compound; symmetry; case; method; remark; result
La-Ni-Ga compound La₂NiGa₆; Fm3̄m; -; r2SCAN+rVV10; -; E_form -0.63 eV atom⁻¹
VSiGe; P3112; -; r2SCAN meta-GGA; -; E_form -0.26 eV atom⁻¹
Ba₃BiNa₃Sb₂; P6̄2m; -; HSE06 hybrid DFT; -; E_form -0.97 eV atom⁻¹
Al5P2As3; C2; (100) surface, 4.4 Å film; HISS+SOC; -; CBM depth below vacuum 4.57 eV
Sr4SiGeO8; Cmmm; -; MACE-MPA-0 (machine-learned potential); -; average volume per atom 12.9 Å³ per atom
neptunium monotelluride (NpTe); Fm3̄m; (110) slab, film thickness 6.5 Å; DFT (PBEsol); -; γ_surf 1.07 J/m^2
CrNiN2; I-42d; -; HSE06 hybrid DFT; doubtful; calculated band-gap energy 0.00 eV
Ni2B; I4/mcm; Fe substituting for Ni, 1 in 16; r2SCAN meta-GGA; -; substitutional energy 0.35 eV
LaSbTeY; R3m; Pb-on-Sb substitution (Pb_Sb), substitution level 1/7; DFT-LDA; doubtful: it includes the strain energy of another functional's geometry; substitutional energy 1.12 eV
Hf-Ir-Ga compound HfIr₂Ga; Fmmm; -; HSE06 hybrid DFT; -; bulk modulus B 239 GPa
Hf-Ni-Al compound Hf₄NiAl; P4/mcc; -; r2SCAN+rVV10; -; density of states N(E) averaged over approximately EF ± 0.4 eV 1.107 states/eV per atom
Hf₃P (hafnium phosphide); I4̄; -; DFT (PBEsol); -; density of states N(E) averaged over approximately EF ± 0.4 eV 0.699 states/eV per atom
ordered FeIrMnAl₀.₂₅Ga₀.₇₅; P4̄3m; -; MACE-MPA-0 (machine-learned potential); -; bulk modulus B 176 GPa
LaLu₃W₆O₂₄ (lanthanum lutetium tungsten oxide); P1; -; r2SCAN meta-GGA; -; "direction-averaged hole mass mh (harmonic mean) 4.239 mₑ; median optical transition energy 8.383 eV; ΔH_mix relative to La₂W₃O₁₂ (C2/c) and Lu₂W₃O₁₂ (C2/c) 7.667 meV per atom"
Ir-Ni-Zn compound IrNi₄Zn₅; P4/mmm; -; DFT (PBEsol); -; average volume per atom 11.9 Å³ per atom
Sb₃ScSe₆; P1; neutral Sc-on-Sb antisite defect (Sc_Sb) (site 3 of 3), 30 atoms/cell; DFT-LDA; -; "calculated largest Eg near the Fermi energy 0.563 eV; calculated occupied-unoccupied gap 0.563 eV"